DFT results

CuInP2S6-type monolayer of CuBiP2S6 in its polar form, the polar form is taken with its dipole pointing up, doped by two symmetric gates, carriers at 300 K, atoms held fixed by PBEsol (remark: not checked against measurements; rough if the carriers fill a light pocket) → Fermi level minus the valence band maximum with 10×10¹³ holes per cm² -23 meV, Fermi level minus the valence band maximum with 3×10¹³ holes per cm² 25 meV, Fermi level minus the valence band maximum with 1×10¹³ holes per cm² 58 meV, Fermi level minus the conduction band minimum with 1×10¹³ electrons per cm² 3 meV, Fermi level minus the conduction band minimum with 3×10¹³ electrons per cm² 53 meV